DFT results

HSE06 predicts that Pt4CuAgGa2 in #65 (remark: doubtful: the cell and its end members may not have kept one structure) has an E_mix (ref. Pt2CuGa and Pt2AgGa, both I4/mmm) of 10.49 meV atom⁻¹.